{"compound": "an S vacancy near the interface of amorphous HfO2 on monolayer WS2", "system": "1.5 Å into the monolayer WS2 from interface 2, at a site bonded to 3 W", "method": "r²SCAN+rVV10", "remark": "one site in one model; one charge is only metastable; the same calculation in HSE06 missed its lab check", "trap level Et(-1/-2) measured from EV of the WS2 monolayer [eV]": 1.93}